DFT results

When HgHI (No. 1) is calculated with optB88-vdW, the hole effective mass m_h* harmonically averaged over directions is 0.837 m_0.
We ran PBEsol+D3(BJ)-ATM on K3H2Cl (No. 164) and found that its static dielectric constant is 6.3.
We ran r2SCAN on La3Y2Ta2O12 (No. 8) and found that its largest normal-mode wavenumber at the simulation cell's Brillouin-zone center is 740.1 cm-1 and its energy of mixing ΔE_mix (reference states: La5Ta2O12 and Y5Ta2O12, both in space group C2/m) is 26.16 meV/atom.
We ran HSE06 on Ag2ZnSiSSe3 (Cm) and found that its shortest center-to-vertex distance in the Se coordination polyhedron is 2.287 Å and its largest Se–ligand distance in the first coordination shell is 2.669 Å.
When Nb6MoSn (No. 200) is calculated with PBEsol, the G_VRH is 73.49 GPa, the Hill-averaged Young's modulus is 195.5 GPa, the elastic modulus C11 is 326.8 GPa, the elastic modulus C12 is 124.4 GPa, the elastic modulus C44 is 59.20 GPa and the Hill-averaged Poisson ratio is 0.330.
We ran PBEsol on CsVOBrCl3 (P1) (+1% biaxial strain in the (100) plane) (remark: without LO-TO splitting) and found that its ω_max(Γ) is 1044 cm-1.
We ran r2SCAN on CdSiP2 (I-42d) (at 2 GPa) (remark: without LO-TO splitting) and found that its ω_max(Γ) is 495 cm-1.
We ran r2SCAN on Fe2GaGe (No. 225) and found that its density of states N(E) averaged over approximately E_F ± 0.2 eV is 0.802 states/eV per atom and its mean Fermi velocity ⟨v_F⟩ is 3.265 10⁵ m/s.
When HfSiC2 (No. 186) (at 5 gigapascals) is calculated with r2SCAN, the lowest ω_opt(Γ) (< 0 if imaginary) is 46.99 cm-1, the isotropic average of the lattice thermal conductivity tensor at 300 K is 38.65 W/mK, the phonon thermal conductivity κ_ph in the plane normal to c at 300 K is 45.47 W/mK, the c-axis lattice thermal conductivity at 300 K is 25.00 W/mK and the average κ_L at 300 K (isotopically pure) is 39.78 W/mK.
When MgCd2Be2Te5 (No. 119) is calculated with r2SCAN, the lowest ω_opt(Γ) (< 0 if imaginary) is 31.45 cm-1, the mean electronic dielectric constant ε_∞ is 6.719 and the n_avg (long-wavelength limit, mean over directions) is 2.592.
We ran r2SCAN on CdZn4STe4 (No. 44) and found that its hole effective mass m_h* harmonically averaged over directions is 0.250 m_0.
We ran r2SCAN on La2SnSe4 (C2/m) and found that its theoretical lowest direct bandgap is 1.646 eV.
We ran PBEsol on Ag2In (Immm) (remark: doubtful) and found that its mean Fermi velocity ⟨v_F⟩ is 11.94 10⁵ m/s.
We ran HSE06 on In5N2PSbAs (No. 8) and found that its ΔH_f is 0.05 eV atom⁻¹.
When Zr2O (No. 162) is calculated with PBEsol, the electrical resistivity at 300 K is 48.6 uOhm cm.
When RuMoSi4C6 (No. 156) is calculated with PET-OMat-S (machine-learned potential), the lowest ω_opt(Γ) (< 0 if imaginary) is 69.97 cm-1.